Simulation summary

crystal  space group  system  theory  remark  result
NiAl  Pm-3m, cubic  (110)[001] shear superimposed on a constant hydrostatic tensile stress of 2 GPa, other stress components relaxed, stress and strain relative to the hydrostatic state  RPBE  -  τ_true(γ = 1.4%) 1.46 GPa; τ_true(γ = 3.5%) 3.62 GPa; τ_true(γ = 7%) 7.02 GPa; τ_true(γ = 10.5%) 9.91 GPa; τ_true(γ = 14%) 12.1 GPa; τ_true(γ = 17.5%) 13.4 GPa
Rh  Fm-3m, cubic  sheared along [1-10] on (110), cell otherwise free to relax  DFT-PBEsol  past the first instability in r2SCAN  τ_true(γ = 17.5%) 18.9 GPa; τ_true(γ = 21%) 20.4 GPa; τ_true(γ = 22.9%) 20.7 GPa; τ_true(γ = 24.5%) 20.5 GPa; τ_true(γ = 26.2%) 19.8 GPa; τ_true(γ = 28%) 18.0 GPa
InP  F-43m, cubic  ordered alloy formed by replacing 1 out of every 8 P atoms with As, neutral In8P7As supercell, space group F-43m, (111)[11-2] shear, all other stress components relaxed  DFT-r2SCAN  -  τ_true(γ = 42%) 4.50 GPa; τ_true(γ = 45.5%) 4.25 GPa
SiO2  P41212, tetragonal  low-cristobalite structure, sheared along [100] on the (011) plane, other five stress components relaxed  DFT-PBEsol  -  τ_true(γ = 1.4%) 0.47 GPa; τ_true(γ = 3.5%) 1.15 GPa; τ_true(γ = 7%) 2.29 GPa; τ_true(γ = 10.5%) 3.39 GPa; τ_true(γ = 14%) 4.46 GPa; τ_true(γ = 17.5%) 5.50 GPa
SiC  P63mc, hexagonal  wurtzite, (0001)[2-1-10] shear, all other stress components relaxed  RPBE  -  τ_true(γ = 21%) 26.5 GPa; τ_true(γ = 24.5%) 28.9 GPa; τ_true(γ = 28%) 30.6 GPa; τ_true(γ = 31.5%) 31.2 GPa; τ_true(γ = 35%) 30.7 GPa; τ_true(γ = 38.5%) 28.0 GPa
TaSi2  P6222  C40 structure, in shear on (11-20) along [0001], other stresses relaxed  DFT-PBEsol  -  τ_true(γ = 19.1%) 21.4 GPa; τ_true(γ = 20.1%) 21.5 GPa; τ_true(γ = 20.5%) 21.3 GPa; τ_true(γ = 21%) 20.6 GPa; τ_true(γ = 24.5%) 9.18 GPa
Al3Sc  Pm-3m, cubic  L1₂ structure, shear on (001) along [100], all other stresses relaxed  DFT-r2SCAN  -  τ_true(γ = 21%) 10.2 GPa
InSb  F-43m, cubic  sheared along [-1-12] on (111), cell otherwise free to relax  DFT-r2SCAN  -  τ_true(γ = 21%) 4.11 GPa; τ_true(γ = 24.5%) 4.59 GPa; τ_true(γ = 28%) 4.81 GPa; τ_true(γ = 31.5%) 4.78 GPa; τ_true(γ = 35%) 4.24 GPa